Computed values

We ran r²SCAN on Y2Co2Ni15 in P6_3/mmc, #194 and found that its maximum local moment m_max is 1.95 Bohr magnetons, its magnetisation μ_0M is 0.57 T, its Fermi-level spin polarization magnitude is 72 % and its energy of the lowest non-ferromagnetic order relative to the ferromagnetic state is 18 meV per magnetic atom.

We ran r2SCAN+U on monoclinic FeNbO4 in P2/c, #13 and found that its maximum local moment m_max is 3.99 Bohr magnetons, its magnetisation μ_0M is 0.00 T and its energy of the lowest non-ferromagnetic order relative to the ferromagnetic state is -18 meV per magnetic atom.

When TaFeP in P-62m, #189 is calculated with r²SCAN, the maximum local moment m_max is 1.85 Bohr magnetons, the magnetisation μ_0M is 0.00 T, the Fermi-level spin polarization magnitude is 0.0 % and the energy of the lowest non-ferromagnetic order relative to the ferromagnetic state is -32 meV per magnetic atom.

When LiU3O8 in Amm2, #38 is calculated with r²SCAN, the maximum local moment m_max is 0.89 Bohr magnetons, the magnetisation μ_0M is 0.00 T and the energy of the lowest non-ferromagnetic order relative to the ferromagnetic state is -8 meV per magnetic atom.

We ran r²SCAN on MnAlB in Cmcm, #63 and found that its maximum local moment m_max is 2.37 Bohr magnetons, its magnetisation μ_0M is 0.00 T, its Fermi-level spin polarization magnitude is 0.0 % and its energy of the lowest non-ferromagnetic order relative to the ferromagnetic state is -97 meV per magnetic atom.

When Fe5(OH)4F6 in P-1, #2 is calculated with r2SCAN+U, the maximum local moment m_max is 3.49 Bohr magnetons, the magnetisation μ_0M is 0.72 T and the energy of the lowest non-ferromagnetic order relative to the ferromagnetic state is -11.4 meV per magnetic atom.

When La2EuS2F4 in I4/mmm, #139 is calculated with r²SCAN (remark: the magnetic order is undecided), the maximum local moment m_max is 6.66 Bohr magnetons, the magnetisation μ_0M is 0.49 T, the Fermi-level spin polarization magnitude is 90 % and the energy of the lowest non-ferromagnetic order relative to the ferromagnetic state is 0.0 meV per magnetic atom.

We ran r²SCAN on Ruddlesden-Popper Sr3Co2O7 (remark: the magnetic order is undecided) and found that its maximum local moment m_max is 1.86 Bohr magnetons, its magnetisation μ_0M is 0.00 T, its Fermi-level spin polarization magnitude is 0.0 % and its energy of the lowest non-ferromagnetic order relative to the ferromagnetic state is -1 meV per magnetic atom.

We ran r2SCAN+rVV10 on VO(OH) in Pca2_1, #29 and found that its maximum local moment m_max is 1.51 Bohr magnetons, its magnetisation μ_0M is 0.71 T and its energy of the lowest non-ferromagnetic order relative to the ferromagnetic state is 12 meV per magnetic atom.

We ran r²SCAN on Ba2MnRuO6 in R-3m, #166 and found that its maximum local moment m_max is 3.83 Bohr magnetons and its magnetisation μ_0M is 0.09 T.

When K2FeCl5 in C2/c, #15 is calculated with r2SCAN+rVV10, the maximum local moment m_max is 3.73 Bohr magnetons, the magnetisation μ_0M is 0.00 T and the energy of the lowest non-ferromagnetic order relative to the ferromagnetic state is -2 meV per magnetic atom.

We ran r²SCAN on Mn3Bi2 in Ibam, #72 and found that its maximum local moment m_max is 4.32 Bohr magnetons, its magnetisation μ_0M is 0.51 T and its Fermi-level spin polarization magnitude is 79 %.

When LiNiOF in P4/nmm, #129 is calculated with r2SCAN+U, the maximum local moment m_max is 1.66 Bohr magnetons, the magnetisation μ_0M is 0.00 T and the energy of the lowest non-ferromagnetic order relative to the ferromagnetic state is -98 meV per magnetic atom.

When KFeNiAs2 in Pmma, #51 is calculated with r²SCAN, the maximum local moment m_max is 2.96 Bohr magnetons, the magnetisation μ_0M is 0.00 T, the Fermi-level spin polarization magnitude is 0.0 % and the energy of the lowest non-ferromagnetic order relative to the ferromagnetic state is -327 meV per magnetic atom.

When CsCrCl2F in Cc, #9 is calculated with r2SCAN+U+rVV10, the maximum local moment m_max is 3.09 Bohr magnetons, the magnetisation μ_0M is 0.00 T and the energy of the lowest non-ferromagnetic order relative to the ferromagnetic state is -9 meV per magnetic atom.

We ran r2SCAN+U on LiMgVF7 in C222_1, #20 (remark: the magnetic order is undecided) and found that its maximum local moment m_max is 0.78 Bohr magnetons, its magnetisation μ_0M is 0.00 T and its energy of the lowest non-ferromagnetic order relative to the ferromagnetic state is 0.0 meV per magnetic atom.